Computed values

| Formula | Symmetry | Case | Theory | Remark | Result |
|---|---|---|---|---|---|
| YAgIn | P-62m | - | PBEsol | - | electronic density of states near the Fermi level (within about 0.4 eV) 0.503 states/eV per atom |
| triclinic Nb7B6S | P-1, No. 2 | distant dopant pair | r²SCAN+SOC | - | electronic density of states near the Fermi level (within about 0.4 eV) 0.363 states/eV per atom |
| monoclinic La8RuIrPt2 | P2/m, No. 10 | - | HSE06 | - | electronic density of states near the Fermi level (within about 0.4 eV) 0.752 states/eV per atom |
| hexagonal Y2NiGe3 | P6/mmm, No. 191 | Fe substituting for Ni, 1 out of 4 | SCAN+rVV10 | - | electronic density of states near the Fermi level (within about 0.4 eV) 0.385 states/eV per atom; spin polarisation in the vicinity of the Fermi level -9.43 %; largest local spin magnetic moment μ_spin 2.130 μB |
| Ta2AlC MAX phase | - | Sb substituting for Al, 1 out of 8 | N12 | - | electronic density of states near the Fermi level (within about 0.4 eV) 0.363 states/eV per atom |
| tetragonal Ag2Cu | P4/mmm, No. 123 | neutral N interstitial, 24-atom host supercell | r2SCAN | - | electronic density of states near the Fermi level (within about 0.4 eV) 0.297 states/eV per atom |
| Mg14YSn | Amm2 | - | PBEsol | - | electronic density of states near the Fermi level (within about 0.4 eV) 0.476 states/eV per atom |
| tetragonal Mg5AgIn4 | P4/mmm, No. 123 | - | N12 | doubtful | electronic density of states near the Fermi level (within about 0.4 eV) 0.350 states/eV per atom |
| CoPtPdCu | P4mm | Fe substituting for Co, 1 in 8 | r2SCAN | - | electronic density of states near the Fermi level (within about 0.4 eV) 0.638 states/eV per atom; spin polarisation in the vicinity of the Fermi level -48.80 %; total spin moment per cell 22.27 μB; largest local spin magnetic moment μ_spin 3.447 μB |
| 4Hb-TaS2 | P63/mmc | Al substituting for Ta (site 1 of 2), 1 in 12 | r²SCAN+SOC | - | electronic density of states near the Fermi level (within about 0.4 eV) 0.462 states/eV per atom |
| D022 titanium trialuminide | - | Ru substituting for Al (site 2 of 2), 1 out of 27 | LDA | - | electronic density of states near the Fermi level (within about 0.4 eV) 0.522 states/eV per atom |
| Nb2NiSi2 | Immm | neutral Nb vacancy, 35-atom cell | r2SCAN | - | electronic density of states near the Fermi level (within about 0.4 eV) 0.397 states/eV per atom |
| LaGaAl | P63/mmc | Ge substituting for Ga, 1 in 8 | r2SCAN | - | electronic density of states near the Fermi level (within about 0.4 eV) 0.504 states/eV per atom |
| C15 NbCr2 | - | Sn substituting for Nb, 1 out of 8 | HSE03 | - | electronic density of states near the Fermi level (within about 0.4 eV) 0.623 states/eV per atom |
| orthorhombic Ca5TaN4F2 | Amm2, No. 38 | neutral N self-interstitial, 36-atom host supercell | r2SCAN | - | electronic density of states near the Fermi level (within about 0.4 eV) 0.000 states/eV per atom |
| hexagonal Ti4SnSiN2 | P-6m2, No. 187 | Cl substituting for N, 1 out of 8 | LDA | - | electronic density of states near the Fermi level (within about 0.4 eV) 0.653 states/eV per atom |
| orthorhombic Ca3InNSb2 | Immm, No. 71 | Ge substituting for Sb, 1 out of 10 | LDA | - | electronic density of states near the Fermi level (within about 0.4 eV) 0.288 states/eV per atom |
| SrScSb | I4/mmm | - | HISS | - | electronic density of states near the Fermi level (within about 0.4 eV) 0.705 states/eV per atom |
| tetragonal PdCuZnAl | P4mm, No. 99 | neutral missing Cu atom, 32-atom host supercell | HSE06 | - | electronic density of states near the Fermi level (within about 0.4 eV) 0.231 states/eV per atom |
| cubic Pd3TlH | Pm-3m, No. 221 | neutral missing H atom, 40-atom host supercell | r2SCAN | - | electronic density of states near the Fermi level (within about 0.4 eV) 0.263 states/eV per atom |
| orthorhombic V2Ru5Ir | Amm2, No. 38 | - | LDA | - | electronic density of states near the Fermi level (within about 0.4 eV) 1.127 states/eV per atom |
| CaHg2 | P6/mmm | neutral Ca vacancy, 36-atom cell | HSE03 | - | electronic density of states near the Fermi level (within about 0.4 eV) 0.433 states/eV per atom |
| monoclinic In3GaSb4 | C2, No. 5 | - | r²SCAN+SOC | - | electronic density of states near the Fermi level (within about 0.4 eV) 0.394 states/eV per atom |
| cubic YbHg | Pm-3m, No. 221 | Lu substituting for Yb, 1 out of 16 | HSE06 | doubtful | electronic density of states near the Fermi level (within about 0.4 eV) 0.469 states/eV per atom |
| orthorhombic CoNiInSb | Pmma, No. 51 | neutral missing In atom, 32-atom host supercell | r²SCAN+rVV10 | - | electronic density of states near the Fermi level (within about 0.4 eV) 0.550 states/eV per atom; spin polarisation in the vicinity of the Fermi level -17.59 %; total spin moment per cell 9.717 μB; largest local spin magnetic moment μ_spin 1.540 μB |
| HfZrV4 | F-43m | W substituting for Hf, 1 in 4 | r2SCAN | - | electronic density of states near the Fermi level (within about 0.4 eV) 1.754 states/eV per atom |
| rhombohedral Au4AgZn2Al | R-3m, No. 166 | neutral antisite Au on the Ag sublattice, 32-atom host supercell | HSE06 | - | electronic density of states near the Fermi level (within about 0.4 eV) 0.227 states/eV per atom |
| Ta5Mo4Fe | P4/mmm | neutral Ta vacancy (site 1 of 3), 40-atom cell | r2SCAN | - | electronic density of states near the Fermi level (within about 0.4 eV) 0.725 states/eV per atom; spin polarisation in the vicinity of the Fermi level 6.77 %; largest local spin magnetic moment μ_spin 1.751 μB |
| tetragonal Ni3AgAl2 | P4/mmm, No. 123 | - | PBEsol | - | electronic density of states near the Fermi level (within about 0.4 eV) 0.479 states/eV per atom; Hill-averaged shear modulus GH 64.34 GPa; polycrystalline Young's modulus (Hill) 171.0 GPa; C11 213.0 GPa; C12 137.7 GPa; C13 150.2 GPa |
| tetragonal La6SnBi | P4/mmm, No. 123 | neutral antisite Sn on the Bi sublattice, 32-atom host supercell | r²SCAN-L | - | electronic density of states near the Fermi level (within about 0.4 eV) 1.259 states/eV per atom |
| monoclinic Sb8Te3 | C2/m, No. 12 | neutral N interstitial, 33-atom host supercell | HSE06+D3(BJ) | - | electronic density of states near the Fermi level (within about 0.4 eV) 0.170 states/eV per atom |
| orthorhombic Ba2Ag4InSn3 | C222, No. 21 | - | BEEF-vdW | - | electronic density of states near the Fermi level (within about 0.4 eV) 0.521 states/eV per atom |